Mn2GeCl6 [C2/m] (spins up-up-down-down) was studied in DFT-HSE06, where its theoretical bandgap equals 4.72 eV. L12 Fe$_3$Ga (+0.75% uniaxial strain parallel to [111]) was studied in optPBE-vdW, where its theoretical bandgap equals 0.00 eV. Within DFT-r2SCAN, monoclinic PdSnTeSe$_3$ [P2$_1$, #4] (+2% uniaxial deformation along [010], cell otherwise fixed) is found to have a theoretical bandgap of 0.20 eV. Ni5Si [P-62m] (+2.25% uniaxial strain along [11-20]) was studied in DFT (LDA), where its theoretical bandgap equals 0.00 eV. Within HISS, orthorhombic CoIn$_2$ [Fddd, #70] is found to have a theoretical bandgap of 0.00 eV. Within DFT-PBEsol, hexagonal Lu$_3$NiGa$_2$In$_3$ [P-62m, #189] is found to have a theoretical bandgap of 0.00 eV. TaCo6Si5 [Cmmm] (at 6 GPa) was studied in r²SCAN+rVV10, where its theoretical bandgap equals 0.00 eV. Within MS-B86bl, triclinic C$_{11}$H$_{13}$ClN$_2$O [P-1, #2] (+0.5% uniaxial strain parallel to [100]) is found to have a theoretical bandgap of 3.44 eV. HfZr2Pt4As4 [Pm] was studied in DFT-r2SCAN, where its theoretical bandgap equals 0.00 eV. trigonal InAlB$_2$N$_4$ [P3m1, #156] was studied in GW (G0W0@r²SCAN), where its theoretical bandgap equals 2.11 eV. Within DFT-r2SCAN, hexagonal Zr$_3$PdNiCuAl$_3$ [P-6, #174] is found to have a theoretical bandgap of 0.00 eV. Within r²SCAN+rVV10, trigonal HfMo$_3$Se$_2$Te$_6$ [P3m1, #156] (-1.2% uniaxial strain parallel to [0001]) is found to have a theoretical bandgap of 0.00 eV.